When the reaction [C8H17O3P]* + HfCl4 → Cl* + [C8H17O3P]HfCl3* at a full inhibitor layer of octylphosphonic acid (bound by OctPO3H2 + OH* → PC8H17O3* + H* + H2O; 5.0 per nm²) on amorphous HfO2 surface bearing 6.7 OH groups per nm² (at a gas pressure of 10 Pa, in a 1.19 nm² simulation cell) is calculated with transition-state theory on rev-vdW-DF2//r²SCAN+rVV10 (remark: not checked against measurements; one patch of a glass that a learned potential made; the reference layer relaxed to a lower form; the top may be a constrained point on the way into the layer; with estimated vibrations), the activation energy of the reaction from the adsorbed state, from the local Arrhenius slope at 250 °C is 2.04 eV, the log10 of the rate constant from the adsorbed state in s⁻¹ at 250 °C is -8.3, the log10(k_−1/s⁻¹) for the reverse step at 250 °C is 5.3 and the log10 of the gross forward rate per site in s⁻¹ at 250 °C, not corrected for the reverse reaction is -18.7.
We ran transition-state theory on rev-vdW-DF2//r²SCAN+rVV10 on the reaction Ru(tmm)(CO)3 → Ru(tmm)(CO)2* + CO (Ru(tmm)(CO)3 = tricarbonyl(trimethylenemethane)ruthenium) at a full inhibitor layer of 1,3-diisopropylimidazol-2-ylidene (bound by IiPr + H* → C9H17N2*; 0.7 per nm²) on methylated amorphous SiO2 (a model of SiOCH), with 2.8 Si-CH3 and 1.4 OH per nm² (1.45 nm² cell, gas at 10 Pa) (remark: not checked against measurements; from a constrained structure, not a true saddle; one patch of a glass that a learned potential made; the slab may have a lower form; with estimated vibrations) and found that its log10 of the rate constant from the adsorbed state in s⁻¹ at 250 °C is -12.2.
We ran r²SCAN+rVV10 on the reaction CHO2* + H2 → HCOOH + H* at a full inhibitor layer of HCOOH (bound by HCOOH → CHO2* + ½ H2; 5.6 per nm²) on clean TiN (100) facet (supercell area of 1.78 nm²) (remark: this method missed its lab check on layers' densities and losses) and found that its adsorbed-product state energy with respect to the isolated reactants is 1.64 eV, its reaction energy to the fully separated products, referenced to the separated reactants is 2.87 eV and its energy of desorption of the volatile product is 1.23 eV.
We ran transition-state theory on rev-vdW-DF2//r²SCAN+rVV10 on bis(N,N'-diisopropylacetamidinato)cobalt adsorbed on Cu (111), bare (supercell area of 1.48 nm²) (remark: this method missed its lab check on desorption; a lower, reacted state exists; the adsorbed molecule has a nearly broken bond) and found that its Arrhenius E_des for intact molecular desorption at 250 °C is 1.55 eV, its base-10 logarithm of the rate constant for desorption of the intact molecule in s⁻¹ at 150 °C is 4.6, its base-10 logarithm of the rate constant for desorption of the intact molecule in s⁻¹ at 250 °C is 8.2, its base-10 logarithm of the rate constant for desorption of the intact molecule in s⁻¹ at 350 °C is 10.6 and its base-10 logarithm of the rate constant for desorption of the intact molecule in s⁻¹ at 450 °C is 12.3.